Formula	Space group	Case	Theory	Remark	ΔE_sub [eV]
USeO₅	#11	substitutional nitrogen impurity at the oxygen site (N_O) (site 1 of 3), substituted fraction x = 1/20	HSE06+D3(BJ)	doubtful: it includes the strain energy of another functional's geometry	4.60
Mn₂₃C₆	#225	substitutional oxygen impurity at the carbon site (O_C), substituted fraction x = 1/6	DFT (PBEsol)	doubtful	0.49
GaGeO₃	#162	substitutional aluminum impurity at the gallium site (Al_Ga), substituted fraction x = 1/6	DFT-LDA	-	-3.34
SnZnAg₂STe₃	#8	substitutional iodine impurity at the tellurium site (I_Te) (site 2 of 2), substituted fraction x = 1/12	DFT (PBEsol)	-	-0.20
spinel germanium nitride	-	substitutional sodium impurity at the germanium site (Na_Ge) (6-fold site), substituted fraction x = 1/12	SevenNet-l3i5 (machine-learned potential)	-	4.75
AlGa₅P₄Sb₂	#25	substitutional silicon impurity at the antimony site (Si_Sb), substituted fraction x = 1/8	r2SCAN meta-GGA	-	0.71
Zn₃Hg₂MgTe₆	#156	substitutional aluminum impurity at the mercury site (Al_Hg) (site 2 of 2), substituted fraction x = 1/8	DFT (PBEsol)	doubtful	0.01
Pb₂K₂O₃	#199	substitutional chlorine impurity at the oxygen site (Cl_O), substituted fraction x = 1/12	DFT (PBEsol)	-	1.20
platinum	#139	yttrium substitutional (Y_Pt), substituted fraction x = 1/36	PET-OMAD-S (machine-learned potential)	-	-3.56
Au₄HfMg₃	#123	substitutional lithium impurity at the magnesium site (Li_Mg) (site 1 of 2), substituted fraction x = 1/12	MACE-MPA-0 (machine-learned potential)	-	0.11
ε-titanium monoxide	-	substitutional nickel impurity at the titanium site (Ni_Ti) (6-fold site), substituted fraction x = 1/18	DFT (PBEsol)	-	4.26
AlScN₂	#156	substitutional germanium impurity at the aluminum site (Ge_Al) (site 1 of 2), substituted fraction x = 1/8	DFT-LDA	doubtful: it includes the strain energy of another functional's geometry	4.02
SrRh6GeAs3	P-6m2	P substituting for As, 1 in 9	optB88-vdW	doubtful: it includes the strain energy of another functional's geometry	-0.39
NiCoTaSi₃	#160	substitutional indium impurity at the silicon site (In_Si) (next to 3 Co and 1 Ni), substituted fraction x = 1/12	optPBE-vdW	doubtful: it includes the strain energy of another functional's geometry	2.00
15R-zinc sulfide	#160	substitutional arsenic impurity at the sulfur site (As_S) (site 1 of 5), substituted fraction x = 1/15	PET-MAD-S 1.6 (machine-learned potential)	-	2.60
Hg₂PCl₂	#12	substitutional aluminum impurity at the mercury site (Al_Hg) (next to 1 Cl and 1 P), substituted fraction x = 1/12	PET-OMat-S (machine-learned potential)	-	-2.77
Zn₅Mg₃S₅Te₃	#156	substitutional gallium impurity at the zinc site (Ga_Zn) (site 5 of 5), substituted fraction x = 1/15	WC	doubtful: it includes the strain energy of another functional's geometry	0.79
CuBC4N4	P-43m	Ag substituting for Cu, 1 in 4	r2SCAN meta-GGA	-	1.00
Cs2TaClBr5	I4mm	I substituting for Cl, 1 in 4	PET-OMAD-S (machine-learned potential)	-	0.97
Pt₃HfSe₅Te₃	#156	substitutional arsenic impurity at the tellurium site (As_Te) (site 2 of 3), substituted fraction x = 1/9	r2SCAN+rVV10	-	0.57
Ga₇InTe₄S₄	#156	substitutional bromine impurity at the tellurium site (Br_Te) (site 2 of 4), substituted fraction x = 1/12	GAM	doubtful: it includes the strain energy of another functional's geometry	0.06
Cu₂AgPS₄	#31	substitutional lead impurity at the silver site (Pb_Ag), substituted fraction x = 1/4	vdW-DF3-opt1	doubtful: it includes the strain energy of another functional's geometry	0.81
iron monoboride	#63	substitutional cobalt impurity at the iron site (Co_Fe), substituted fraction x = 1/12	DFT-LDA	doubtful: it includes the strain energy of another functional's geometry	0.22
TaHf₂S₄Te₂	#156	substitutional antimony impurity at the tellurium site (Sb_Te) (next to 3 Ta), substituted fraction x = 1/8	r2SCAN meta-GGA	doubtful: it includes the strain energy of another functional's geometry	0.82
Au2InSn3	P-6m2	Hg substituting for Au (next to 1 Au, 1 In and 6 Sn), 1 in 12	mBEEF	doubtful: it includes the strain energy of another functional's geometry	0.83
Ir₂RuSi₂	#164	substitutional palladium impurity at the iridium site (Pd_Ir), substituted fraction x = 1/12	PET-MAD-S 1.6 (machine-learned potential)	-	-0.07
iron distannide	#69	substitutional cadmium impurity at the tin site (Cd_Sn) (site 2 of 2), substituted fraction x = 1/24	MACE-MPA-0 (machine-learned potential)	-	0.30
uranyl fluoride	-	substitutional sulfur impurity at the fluorine site (S_F) in a sheet, substituted fraction x = 1/14	BEEF-vdW	doubtful: it includes the strain energy of another functional's geometry	5.51
CsCl-type InPd	-	substitutional antimony impurity at the indium site (Sb_In), substituted fraction x = 1/16	r2SCAN meta-GGA	doubtful	0.91
Fe₃ZrB₂	#191	substitutional copper impurity at the iron site (Cu_Fe), substituted fraction x = 1/18	DFT (PBEsol)	-	0.83
Ta₅B₂Si	#69	substitutional germanium impurity at the silicon site (Ge_Si), substituted fraction x = 1/4	r2SCAN meta-GGA	-	0.63
Zn₅MgTe₆	#156	substitutional gallium impurity at the zinc site (Ga_Zn) (site 2 of 5), substituted fraction x = 1/15	DFT (PBEsol)	-	1.00